We ran PBEsol + a wind-force scattering model on the exchange of a solute In atom with a neighboring Ru vacancy in ruthenium (space group P6_3/mmc) (2.64 Å jump with fractional vector 0.33, 0.67, 0.5) (remark: the same calculation in r2SCAN missed its lab check; its sign is often wrong in transition metals) and found that its electron-wind coefficient K, the wind's effective charge times the resistivity (negative if pushed along the electron flow) (current along the jump) is 70 μΩ cm.
When the exchange of a solute Cu atom with a neighboring Al vacancy in aluminum (space group Fm-3m) (2.83 Å jump with fractional vector 0, 0.5, 0.5) is calculated with LAK + a wind-force scattering model (remark: the same calculation in r2SCAN missed its lab check), the electron-wind coefficient K, the wind's effective charge times the resistivity (negative if pushed along the electron flow) (current along the jump) is -88 μΩ cm.